Compound & Symmetry & System & Functional & Result \\
\hline
Cu$_3$S$_2$Se & I$\bar{4}$m2 & - & G0W0 from r2SCAN & inelastic mean free path of electrons at 5 eV by G0W0 4.2 nm; lifetime of holes at 2 eV by G0W0 2.2 fs; inelastic mean free path of holes at 2 eV by G0W0 0.5 nm \\
C$_5$LiN$_{13}$Na$_8$Sr & P4/mmm & - & r2SCAN & volume 13.8 Å³ per atom \\
NdHf3S6 & C2/m & - & r2SCAN+rVV10 & bulk modulus 73 GPa \\
H$_3$Li$_2$Pd & Cmmm & - & r2SCAN & shear modulus 47 GPa; Young's modulus 117 GPa \\
As$_{10}$Be$_{10}$Mn$_4$Yb & C2/m & - & r2SCAN & volume 15.9 Å³ per atom \\
lithium telluride & P6$_3$/mmc & - & HSE06 & theoretical least direct gap 3.29 eV \\
RhTeY & F$\bar{4}$3m & temperature: 300 & r2SCAN & lattice thermal conductivity along c at 300 K by the Boltzmann equation in r2SCAN 7.24 W/(m K) \\
Al$_2$CdGeN$_4$ & Pmn2$_1$ & - & r2SCAN+rVV10 & density 5.27 g/cm³; energy above competing phases 22 meV/atom; cohesive energy 4.91 eV/atom \\
OsSb$_2$Ta$_8$W & P$\bar{4}$m2 & - & r2SCAN, intrinsic part, bands filled at 300 K & spin Hall conductivity in r2SCAN -1217 ħ/e S/cm \\
B2AsP & Pna21 & - & HSE06 & theoretical least direct gap 1.82 eV \\
GeO$_4$W & C2/m & - & r2SCAN & energy above competing phases 66 meV/atom \\
F$_3$H$_2$P & Imm2 & - & r2SCAN+rVV10 & shear modulus 6 GPa; Young's modulus 16 GPa \\